Task: estimate the SCAN result for the Li4CuNCl2 (100) surface (space group Immm, No. 71) (9.0 Å thick film).
Answer: calculated band gap 0.00 eV

Q: What does GAM give for the HfPo (001) surface (space group Fm-3m, No. 225) (5.9 Å thick film)?
A: The calculated band gap is 0.00 eV.